When an isolated system of one neutral aluminum atom and one neutral strontium atom (state: lowest found, energy reference: free atoms) is calculated with scalar-relativistic r2SCAN (remark: not checked against measurements), the interaction energy (0.2 Å apart) is 9324.9 eV, the interaction energy (0.25 Å apart) is 5790.5 eV, the interaction energy (0.3 Å apart) is 3771.2 eV, the interaction energy (0.35 Å apart) is 2580.2 eV, the interaction energy (0.4 Å apart) is 1846.4 eV and the interaction energy (0.45 Å apart) is 1368.3 eV.